Simulation summary

HfN (space group Fm-3m) (in tension along [111], other stresses relaxed) was studied in r2SCAN (remark: past the first instability in r2SCAN), where its strain energy (at 20% tensile strain) equals 432.6 meV/atom, its strain energy (at 22.5% tensile strain) equals 541.9 meV/atom, its strain energy (at 25% tensile strain) equals 661.7 meV/atom, its strain energy (at 27.5% tensile strain) equals 791.4 meV/atom, its strain energy (at 30% tensile strain) equals 929.9 meV/atom and its strain energy (at 32.5% tensile strain) equals 1076.2 meV/atom.

Within r2SCAN, TiAl (space group P4/mmm) (L10 structure, in compression along [100], other stresses relaxed) (remark: run without spin, though a magnetic state lies lower at the highest stress) is found to have a strain energy (at 0.8% compressive strain) of 0.4 meV/atom, a strain energy (at 2% compressive strain) of 2.5 meV/atom, a strain energy (at 4% compressive strain) of 9.1 meV/atom, a strain energy (at 6% compressive strain) of 19.7 meV/atom, a strain energy (at 8% compressive strain) of 34.5 meV/atom and a strain energy (at 10% compressive strain) of 53.4 meV/atom.

palladium (space group Fm-3m, #225) (tensile axis ∥ [111], all other σ_ij = 0) was studied in r2SCAN (remark: a lower, probably false magnetic state was set aside; past the first instability in r2SCAN), where its strain energy (at 10% tensile strain) equals 68.7 meV/atom, its strain energy (at 12.5% tensile strain) equals 103.6 meV/atom, its strain energy (at 15% tensile strain) equals 143.3 meV/atom, its strain energy (at 17.5% tensile strain) equals 186.6 meV/atom, its strain energy (at 18.8% tensile strain) equals 209.3 meV/atom and its strain energy (at 20% tensile strain) equals 232.6 meV/atom.

An ordered alloy with W substituting for 1 of 16 Ru atoms in ruthenium (space group P63/mmc, #194) (Ru15W (P-6m2), uncharged cell, stretched in the [0001] direction with all other strains free to relax) was studied in r2SCAN, where its strain energy (at 11.9% tensile strain) equals 272.4 meV/atom, its strain energy (at 12.5% tensile strain) equals 295.5 meV/atom, its strain energy (at 12.8% tensile strain) equals 306.6 meV/atom, its strain energy (at 13.1% tensile strain) equals 317.8 meV/atom, its strain energy (at 13.4% tensile strain) equals 328.6 meV/atom and its strain energy (at 13.8% tensile strain) equals 339.3 meV/atom.